Computed values

crystal & space group & method & result \\
\hline
ordered W0.75Mo0.25Te0.5SeS0.5 & P3m1, trigonal & r²SCAN+rVV10 & calculated band gap 0.0 eV \\
Na2SrCeCl8 & P2/m, monoclinic & r²SCAN+rVV10 & energy above hull 61 meV/atom; cohesive energy 3.93 eV/atom; density 2.69 g/cm³ \\
Mg5Si3 & P4/ncc, tetragonal & DFT (r2SCAN) & volume 19 Å³/atom \\
KPrSiS4 & P21, monoclinic & r²SCAN+rVV10 & electron mass (along b) 0.78 m_e; electron mass (at 15° from a) 1.2 m_e; electron mass (at 15° from the normal to the ab plane) 3.9 m_e \\
SrPtZnGa2 & I-4m2, tetragonal & DFT (r2SCAN) & reflectance (450 nm) 46 %; reflectance (550 nm) 57 %; reflectance (633 nm) 65 %; reflectance (650 nm) 66 % \\
Sr2Cu3AgP4 & P-4m2, tetragonal & DFT (r2SCAN) & mean interband ε2 from 800 to 2500 nm 16 \\
GeF3 & R-3, rhombohedral & DFT (r2SCAN) & gap slope with pressure 76.1 meV/GPa; calculated gap slope with log volume -1.41 eV; calculated least direct gap slope with log volume -0.23 eV; hydrostatic bulk modulus 18.5 GPa \\
RbGdW2O8 & C2/c, monoclinic & DFT (r2SCAN) & electrons per atom (filled shells, W 5d) 3.1; band centre from the valence band top (filled shells, W 5d) -3.71 eV; electrons per atom (filled shells, O 2p) 4.8; band centre from the valence band top (filled shells, O 2p) -1.98 eV \\
Sc5Ga2Ge2 & Cmce & DFT (r2SCAN) & mean Bader charge (Sc) 1.50 e; mean Bader charge (Ga) -1.79 e; mean Bader charge (Ge) -1.97 e \\
C10H2F4 & P21/c, monoclinic & r²SCAN+rVV10 & nearest neighbours (C–H) 1.07 Å; nearest neighbours (C–C) 1.21 Å; nearest neighbours (C–F) 1.33 Å \\
Y2HgS4 & Fd-3m, cubic & hybrid DFT (HSE06) & calculated band gap 1.2 eV \\
BaAu11Ge & C2/m, monoclinic & DFT (r2SCAN) & interband ε2 (3 eV) 9.0; interband ε2 (5 eV) 5.4 \\
La4PtAgAu2 & R-3m, rhombohedral & DFT (r2SCAN) & electrons per atom (filled shells, La 5d) 2.2; band centre from the Fermi level (filled shells, La 5d) -2.30 eV; electrons per atom (filled shells, La 4f) 0.2; band centre from the Fermi level (filled shells, La 4f) -2.09 eV; electrons per atom (filled shells, Pt 5d) 8.9; band centre from the Fermi level (filled shells, Pt 5d) -3.38 eV \\
CsDy(SeO4)2 & P-3, trigonal & r²SCAN shifted to the HSE06 gap & refractive index at long wavelengths 1.61; electronic permittivity 2.60; refractive index at 589 nm 1.63; birefringence at long wavelengths 0.019; birefringence at 589 nm 0.019; Abbe number 56 \\
PtHg & P4/mmm & DFT (r2SCAN) & interband ε2 (3 eV) 11; interband ε2 (5 eV) 9.5 \\
francisite-type BiCu3O2(SeO3)2Br & - & r²SCAN+U+rVV10 & sizes of spin moments (with spin-orbit coupling, Cu) 0.70 μB; net spin moment (with spin-orbit coupling) 2.99 μB per formula unit \\